DFT results

crystal  symmetry  functional  remark  heat of formation [eV per atom]
In2Ga2AsSb3  R-3m  SevenNet-0 (machine-learned potential)  -  0.0
Ni8Li3ZnGe4  I4/mmm  HSE06 hybrid DFT  -  -0.2
CaMg2Pt  Cmcm, orthorhombic  SCAN  doubtful: it includes the strain energy of another functional's geometry  -0.8
BaLa2Nb2O9  I4/mmm, tetragonal  vdW-DF-C09  doubtful: it includes the strain energy of another functional's geometry  -3.5
ordered Sn0.5Ge0.1875Si0.3125  Pm, monoclinic  r2SCAN meta-GGA  -  0.1
NiAgAu2In2  P3m1, trigonal  WC  -  -0.1
WSn2PtTe8  P3m1, trigonal  r2SCAN+rVV10  doubtful: it includes the strain energy of another functional's geometry  -0.1
MnFeHfGe2  I-4m2, tetragonal  DFT-LDA  -  -0.3
Nb3WPt4Si4  Pm, monoclinic  PET-OMat-S (machine-learned potential)  -  -0.7
ZrIrSi  P-62m  TM  doubtful: it includes the strain energy of another functional's geometry  -1.2
IrNi3Pt6Al2  P3m1, trigonal  DFT (PBEsol)  -  -0.2
PbCrF6  R-3, rhombohedral  r2SCAN meta-GGA  doubtful: it includes the strain energy of another functional's geometry  -2.7
SrAuBi  P63/mmc, hexagonal  HSE06 hybrid DFT  -  -0.8
Pt10AlGaAs2  I4/mmm, tetragonal  HSE06 hybrid DFT  -  -0.6
Hf2TaPtSi4  Pmm2, orthorhombic  r2SCAN meta-GGA  -  -0.4
Ba2AlGaSn2H2  P3m1, trigonal  MACE-MPA-0 (machine-learned potential)  -  -0.5
AgCNSe  Pnnm, orthorhombic  DFT (PBEsol)  -  0.4
LaTa2Si2  I4/mmm, tetragonal  PET-OMAD-S (machine-learned potential)  -  -0.6
Ca3V2O7  I4/mmm  r2SCAN+rVV10  doubtful: it includes the strain energy of another functional's geometry  -3.1
LiIn2Te3I  Cm, monoclinic  HSE06 hybrid DFT  -  -0.7
Y2TiMoCSi2  Cm, monoclinic  r2SCAN+rVV10  -  -0.7
SrIrIn  Pnma  r2SCAN+rVV10  -  -0.4
NbIr2  Cmcm, orthorhombic  DFT-LDA  doubtful: it includes the strain energy of another functional's geometry  -0.5
SnPb12Si  R3m  PET-OMat-S (machine-learned potential)  -  0.3